Calculated properties

Crystal & Symmetry & System & Functional & Remark & Result \\
\hline
α-cristobalite SiO2(101) with 4.9 single silanols per nm² & - & reaction O-SiI3* + H2O → O-SiI2(OH)* + HI (co-reactant's ligand exchange; following O-H* + SiI4 → O-SiI3* + HI; the grafted Si is bonded to one O of the surface), 1.63 nm² cell & transition-state theory on HSE06-D3(BJ)//r2SCAN+rVV10 & r2SCAN+rVV10 missed its lab check on barriers & base-10 logarithm of the forward reaction rate (s⁻¹ per vacant site) for the gaseous reactant at 1 Torr and 100 °C -1.2; base-10 logarithm of the forward reaction rate (s⁻¹ per vacant site) for the gaseous reactant at 1 Torr and 200 °C -0.8; base-10 logarithm of the forward reaction rate (s⁻¹ per vacant site) for the gaseous reactant at 1 Torr and 300 °C -0.5; base-10 logarithm of the forward reaction rate (s⁻¹ per vacant site) for the gaseous reactant at 1 Torr and 400 °C -0.3; log10 of the first-order rate constant in s⁻¹ for barrier crossing from the adsorbed state at 100 °C 0.4; log10 of the first-order rate constant in s⁻¹ for barrier crossing from the adsorbed state at 200 °C 2.7 \\
zinc-blende AlAs & F-43m & S on As's site, charge +1, atom: Al with 3 As at 2.44 Å and 1 S at 2.47 Å, 2.5 Å from the defect & HSE06 ΔSCF on r2SCAN geometries & such values missed their lab check, which had only other elements; one k-point can split like atoms by about 0.3 eV & Al 2p binding energy shift with respect to the pristine bulk 0.91 eV \\
Ru diffusion along the coincidence interface of Cu(111) with two sheets of graphene & - & 12:13 interface supercell, layers twisted by 16.1°, graphene lattice strained -1.5% and -1.5% & r2SCAN+rVV10 & the same calculation in r2SCAN missed its lab check; an idealized interface & ΔE_sub of Ru relative to the most stable Ru state there 0.00 eV; relative energy of the substitutional Ru–vacancy pair on Cu sites, referenced to the most stable Ru state there 0.88 eV; Ru interstitial(cy) energy relative to the Ru ground-state configuration there 0.94 eV \\
Si-Si bond oxidation of SiF₃-Si(SiH₃)(GeH₃)₂ (SiGe cluster model) by peracetic acid in aqueous solution & - & stepwise oxidative pathway, 1 M etchant, 3 added explicit waters & ωB97M-V/C-PCM//B3LYP-D4 & this method missed its lab check & activation free energy at 25 °C (largest rise from the reactants or any earlier minimum) 50.5 kJ/mol; lg(k/s⁻¹) per bond from Eyring theory at 25 °C and c(etchant) = 1 mol/L 3.9 \\
In interstitial in a-LaAlO₃ & - & mean over the most stable site of each cell & HSE06 on r2SCAN geometries & not checked against measurements; a learned potential made the glass; charge or spin leaves the guest in some cells & E(+/0) - E_VBM 4.14 eV \\
non-crystalline In-Zn oxide of metal composition In:Zn = 1:3 & - & O atom (bonded to 4 Zn; 2.66 Å from the defect) at an O vacancy with one H 2.5 Å away (charge -1; as H on metal; the missing O was bonded to 1 In and 3 Zn; the metals nearest to the vacant site are Zn at 1.5 Å, Zn at 1.7 Å, In at 2.1 Å, Zn at 2.1 Å and Zn at 3.1 Å) & r2SCAN meta-GGA & such values missed their lab check; a learned potential made the glass; it may ionize in a larger cell; metals trap two of the electrons, and in HSE06 such forms are almost never as stable as charge +1 & nuclear quadrupole coupling constant C_Q of ¹⁷O -1.26 MHz; η (EFG) 0.82 \\
substitutionally doped 2H-MoTe₂ (P63/mmc, Br on Te, site fraction 6.25%, N_Br = 1.6×10²¹ cm⁻³) & - & bulk layered crystal, periodic neutral dopants, undoped r2SCAN+rVV10 lattice, site symmetry m, no SOC & r2SCAN on r2SCAN+rVV10 geometries & not checked against measurements; another form is close in energy, and other methods may prefer it; its carriers are neither clearly free nor bound & doping-induced valence band edge shift (aligned at the host cores) -0.059 eV; VBM spectral weight 95 %; Br contribution to the valence band maximum 0.5 %; VBM spin splitting (minority − majority) 0.077 eV \\
the aqueous cleavage of the Si-N bond of Si(OH)3-NHSi(CH3)3 (a cluster model of SiCN) by water (helped by H3PO4) & - & 3 further explicit waters, etchant at 1 mol/L, associative path & ωB97M-V/SMD//B3LYP-D4 & this method missed its lab check & E_elec(PC) rel. to isolated reactants -132.3 kJ/mol \\
F-43m BAs with [Si_As] = 2.3×10²¹ cm⁻³ (6.25% of As sites) & - & neutral dopants arranged periodically, fixed undoped r2SCAN cell, without spin-orbit interaction & LAK on r2SCAN geometries & not checked against measurements & hole–dopant scattering potential (rms matrix element × cell volume) for states 0.93 Å⁻¹ apart and 0.52 eV from the band edge 59 eV Å³ \\
rhombohedral perovskite lanthanum aluminium oxide & - & Moᵢ & r2SCAN with HSE06 band edges & a lower state may be missing; less sure for a partly filled d or f shell; r2SCAN misplaces the host's 4f levels; a charge may not be stable; the host's gap may be too narrow & E(-/2-) - E_VBM 5.27 eV; E_CBM - E(-/2-) 0.05 eV \\
reconstructed a-Si₃N₄ surface with NH₂ and NH groups, further modified with 5.2 HF per nm² & - & recoil ejection of NH3 from the surface, 0.5899 eV recoil of NH₃ as a whole along the outward surface normal, no covalent bonds to the surface, N 2.21 Å below the highest atom, 1.16 nm² cell, 0 K, single trajectory & r2SCAN molecular dynamics & may be off, as the trajectory didn't conserve energy well; a learned potential made the glass & spin magnetic moment within the atom-centered spheres of the NH₃ at 20.8 fs into the trajectory 0.00 μB; spin magnetic moment within the atom-centered spheres of the NH₃ at 41.8 fs into the trajectory 0.00 μB; spin magnetic moment within the atom-centered spheres of the NH₃ at 65.8 fs into the trajectory 0.00 μB; spin magnetic moment within the atom-centered spheres of the NH₃ at 91.3 fs into the trajectory 0.00 μB; spin magnetic moment within the atom-centered spheres of the NH₃ at 119.8 fs into the trajectory 0.00 μB; spin magnetic moment within the atom-centered spheres of the NH₃ at 149.8 fs into the trajectory 0.00 μB \\
reaction TiCpCl3* → Ti(cyclo[CCHCHCHCH])Cl3* + H* on Al-terminated γ-TiAl(110) precovered with 5.8 C2H5 per nm² & - & in-plane cell area 1.37 nm² & RPBE//rev-vdW-DF2 & the surface itself rearranges; may include a further rebuilding of the surface & apparent activation energy relative to the gas-phase reactant 4.71 eV \\
CHOH adsorbed on Ru(0001) precovered with 1.9 chd per nm² & - & 1.59 nm² cell, chd: 1,3-cyclohexadiene & rev-vdW-DF2 & an adsorbed state may be short-lived & Bader net charge Q_ads -0.48 e; change in surface work function after adsorption -0.10 eV; harmonic ν_max of the adsorbate 3481 cm⁻¹ \\
O interstitial (O_i) near the interface, m-HfO₂(001) on a-SiO₂ & - & 5.1 Å into the monoclinic HfO2 from interface 2, bonded to 3 Hf + 1 O at charge +2, bonded to 3 Hf at charge -2 & TASK & one site in one model; the defect moves or rebonds away from this site; not converged with the cell's size; the same calculation in HSE06 missed its lab check & height of the +2/0 charge-state transition level above the valence band maximum of monoclinic HfO₂ 0.31 eV \\
hydroxylated m-ZrO₂(-111) at a bridging OH coverage of 4.5 nm⁻² & - & F atom (bonded to Zr of the surface) of intact adsorbed ClF3, 0.75 nm⁻² coverage & HSE06 ΔSCF on r2SCAN+rVV10 geometries & not checked against measurements; at best metastable, as a reacted form is lower & F 1s BE relative to that of F bound to Cl in ClF₃ vapor (1.71 Å from the adjacent heavy atom) -3.55 eV \\
unmodified aluminum (111) & - & ordered monolayer of the phosphonic acid C18H39O3P (R-PO(OH)2 → RPO3H* + ½ H2, R = octadecyl), packing density 4.84 molecules/nm², 1 per supercell & BEEF-vdW on rev-vdW-DF2 geometries & this kind of calculation missed its lab check; such changes were mostly too negative; a thicker slab binds a little more weakly & change in work function after coating (Δφ) -2.03 eV \\
h-boron nitride & - & O(N)-Si(B) pair, at the measured lattice, charge -1, spin 1/2, about C1 symmetry, nucleus: B with 3 N at 1.52 to 1.53 Å, 2.16 Å from the atom with the most spin & PBEsol on HSE06 geometries & this charge is never the stable one & a_iso(¹¹B) 53.6 MHz; ¹¹B anisotropic hyperfine constant b (A∥ = a + 2b) 7.88 MHz; boron-11 quadrupole coupling constant (QCC) 0.55 MHz; N↑ − N↓ in the atom's Voronoi cell 0.117 electrons \\
Ge(111), with one H on each top Ge atom & - & etch step (*Ge)GeF3 + HF(g) + HF(g) → *GeH + GeF4(g) + HF(g) (HF breaking the last Ge-Ge back bond, with a second HF as the proton's relay; once the site has reacted with 2 HF), 1.25 nm² cell & RPBE//r2SCAN+rVV10 & r2SCAN+rVV10 missed its lab check on barriers; other bonds change too & forward barrier from the adsorbed state 2.44 eV; barrier height relative to the separated reactants 2.13 eV \\
elemental rhodium & Fm-3m, cubic & freestanding 3.08 nm (111) film, 14 atomic planes, ordered array of 8 H adatoms per nm² on the upper surface, at 300 K, current flow in the [1-21] direction & RPBE on rescaled r2SCAN geometries & not checked against measurements; functionals differ widely on its moments & G_ball/W (ΔEF = -0.2 eV) 69.0 G₀/nm; G_ball/W (ΔEF = -0.1 eV) 68.8 G₀/nm; G_ball/W (ΔEF = +0.1 eV) 66.2 G₀/nm; G_ball/W (ΔEF = +0.2 eV) 66.7 G₀/nm \\
SnF4(001) & - & reaction Sn(CH3COO)* + 3 F* → Sn vacancy + SnF3(CH3COO)(g) at a top Sn atom (originally bonded to 6 F), 1.65 nm² cell & HSE06-D3(BJ)//r2SCAN+rVV10 & not checked against measurements & etch product desorption energy 3.87 eV \\
thermal MoSi₂ ALD on Si-terminated hexagonal MoSi₂(10-11) using a MoCl₅/SiH₃N(CH₃)₂ pulse sequence & - & doses: 10 Pa for 2 s then 100 Pa for 10 s, with 5 s purges & a mean-field microkinetic model on r2SCAN+rVV10//rev-vdW-DF2 (worse than guessing on published processes) & this model missed its lab check; some by-products' volatility is assumed; saturation is unsure, as dense layers rebuild the surface; etching, with solid C favoured; that may be false, as this functional puts deposition too far uphill; the amount may depend on the film's assumed reach & net growth per cycle (GPC) of Mo at 400 °C -5.0 atoms/nm²; net growth per cycle (GPC) of Si at 400 °C -10 atoms/nm² \\
AlF3 adsorbed on Pt(111) & - & - & detailed balance with unit sticking on RPBE//rev-vdW-DF2 & the same calculation in rev-vdW-DF2 missed its lab check on binding energies & log10 of the thermal desorption rate constant k_des in s⁻¹ at 200 °C 12.7; log10 of the thermal desorption rate constant k_des in s⁻¹ at 300 °C 13.2; log10 of the thermal desorption rate constant k_des in s⁻¹ at 400 °C 13.4 \\
La₂O₃(0001) (hexagonal phase, clean surface) & - & Si atom (bonded to N and 3 C) of intact adsorbed SiMe3(NMe2), 0.83 nm⁻² coverage & PBEsol ΔSCF on r2SCAN+rVV10 geometries & its lab check passed, but had no case like this; a little less sure, as it converged slowly & Si 2p3/2 core ionization energy (relative to the vacuum level of the surface with no adsorbate, calibrated using one experimental peak) 105.51 eV \\
W(110) (clean) & - & band of the Mo-Cl stretch of Cl bonded to Mo (one mode per cell) at the reacting site before the step MoO2Cl* → MoO2* + Cl* (earlier: MoO2Cl2 dissociates at its bond to Cl), in-plane cell area of 1.1 nm² & GGA-PBEsol & such values missed their lab check in r2SCAN+rVV10; other bonds also changed, which the equation doesn't show & vibrational frequency in the harmonic approximation 380 cm⁻¹ \\
amorphous In-Ga-Zn oxide (In:Ga:Zn = 2:1:3) & - & O atom (bonded to 1 In, 1 Ga and 1 Zn; 3.81 Å from the defect) at an O vacancy (charge 0; the missing O was bonded to 3 In and 1 Zn; nearest metals Zn at 1.9 Å, In at 1.9 Å, In at 2.1 Å, In at 2.3 Å and Ga at 3.3 Å) & r2SCAN meta-GGA & such values missed their lab check; a learned potential made the glass & nuclear quadrupole coupling constant C_Q of ¹⁷O 5.05 MHz; η (EFG) 0.19 \\
structurally amorphous Ti₃₆Si₅₄O₁₀ & - & melt-and-quench method & GGA-PBEsol & not fully relaxed; a learned potential made the glass & shortest O–O nearest-neighbor distance 2.44 angstrom; d_min(O–Ti) 1.88 angstrom; d_min(O–Si) 1.71 angstrom; shortest Ti–Ti nearest-neighbor distance 2.72 angstrom; d_min(Ti–Si) 2.41 angstrom; shortest Si–Si nearest-neighbor distance 2.26 angstrom \\
monoclinic hafnium(IV) oxide & P2₁/c, monoclinic & S(O)-Hᵢ pair, 3-fold Hf-coordinated O site, mean distance 2.08 Å, total magnetic moment 0 μB for q = +3 and 1 μB for q = +2 & DD-r2SCAN & it has rearranged away from the named sites; a lower electronic state was found; one charge is never the lowest (negative U); the host also self-traps holes; such values missed their lab check & vertical optical emission energy, defect to valence band, charge +2 before capture 0.16 eV; vertical photoionization energy for hole emission from charge state +3 5.07 eV \\
amorphous indium gallium zinc oxide with an atomic ratio of In:Ga:Zn = 1:4:1 & - & O atom (neighbours Ga at 1.93 Å (which has 5 O), Zn at 1.98 Å (4 O), Ga at 1.98 Å (5 O), Ga at 2.05 Å (5 O)), pristine, quenched model 7, 1 eV broadening, energies calibrated against the measured ZnO peak & r2SCAN with a full core hole & not checked against measurements; a learned potential made the glass & O K-edge XANES peak height (absolute cross section, peak 1 of 2) 1.35 Mb; O K-edge XAS peak cross-section (peak 2 of 2) 0.98 Mb \\
elementary step IrCl(CO)₃(ads) + H(ads) → Ir(CO)₃(ads) + HCl(ads) on IrAl(110) (Al/Ir termination) precovered with 7.8 H atoms/nm² & - & in-plane cell area 1.02 nm² & RPBE//rev-vdW-DF2 & a bond is so stretched that an adsorbate may be little more than its pieces; an adsorbed state may be short-lived; the layer rearranges into a higher form than its reference, and a lower one may exist & activation barrier with respect to the separately adsorbed reactants 1.09 eV \\
(0001)-oriented α-Al₂O₃ with its surface hydroxylated to 15.3 bridging OH per nm² & - & C atom (in a molecule with no bond to the surface; bonded to 3 H and N; one of 4 alike) of intact adsorbed SiMe2(NMe2)2, 0.73 nm⁻² coverage & PBEsol ΔSCF on r2SCAN+rVV10 geometries & its lab check passed, but had no case like this & C 1s core ionization energy (relative to the vacuum level of the surface with no adsorbate, calibrated using one experimental peak) 290.20 eV \\
Sc-substituted polar orthorhombic HfO₂ with Sc on 12.5% of cation sites and 3.12% of the O sites vacant to compensate it & - & one Hf₂₈Sc₄O₆₂ quasi-random supercell as a single-domain (001) film, equibiaxial strain of 0%, Voigt axes set with 1 on the long axis and 3 on the polarization vector counted from the fluorite structure & r2SCAN+rVV10 & - & clamped-ion term e33^(0) 0.52 C/m2; internal-relaxation part of the piezoelectric stress coefficient e33 -1.46 C/m2; clamped-ion C33 446 GPa \\
amorphous In-Ga oxide (In:Ga = 3:1) & - & 13 non-hydroxyl O atoms (those within 4 Å of the defect) at interstitial H (charge +1; as a hydroxyl; nearest metals Ga at 2.4 Å, In at 2.6 Å, In at 2.7 Å, In at 2.9 Å and In at 3.1 Å) & r2SCAN meta-GGA & not checked against measurements; a learned potential made the glass; without the cell's charged background, about 0.2 eV higher per unit of positive charge & initial-state contribution to the mean oxygen 1s binding-energy shift from the same atoms in the absence of the defect 0.09 eV \\